First-principles data

compound	space group	method	result
brownmillerite-type Sr2In2O5	-	r2SCAN meta-GGA	computed Kane energy E_P of the lowest direct interband transition 0.00 eV
Ni6BeSi	#123	r2SCAN meta-GGA	computed band-gap energy 0.00 eV
SrLaMgRuO6	#4	HSE06, on the structure from r2SCAN, of the electrons alone, at long wavelengths	n 2.194; birefringence Δn 0.013
La5Pb3Se	#193	r2SCAN meta-GGA	B_0 53 GPa
RbAgHfTe3	#11	AMSET without the carriers' screening of phonons (r2SCAN's bands fitted to HSE06's, with spin-orbit coupling)	relative contribution of polar optical phonons to hole scattering in the pure crystal at 600 K 97 %; ratio of the maximum p-type power factor along the best axis to the worst-axis power factor at the same carrier concentration (AMSET, 600 K) 132.8; (S²σ)_max for hole doping along the highest-PF axis (AMSET, T = 600 K) 11.6 μW/(cm K²); hole conductivity σ_p from AMSET (10¹⁹ holes/cm³, 600 K) 27 S/cm; AMSET-calculated mobility at 600 K for a hole concentration of 10¹⁹ cm⁻³ 17 cm2/V·s
Ba5Y8Mn4O21	#87	PBEsol+DMFT at 600 K with no U on the anions, paramagnetic, at long wavelengths	static electronic refractive index (DFT+DMFT) 2.13
Li8TaNb7O24	#146	G₀W₀@r2SCAN	N_v*K* (holes, G_0W_0) 1.6; G0W0 hole effective mass along the lightest direction 2.92 m_e; G0W0 hole effective mass along the heaviest direction 5.73 m_e; assured p-type complexity factor calculated with G0W0 1.6; assured G0W0 hole DOS effective mass 3.76 m_e
MgZn4O5	#156	TASK	computed smallest vertical gap minus fundamental gap at the TASK level 0.00 eV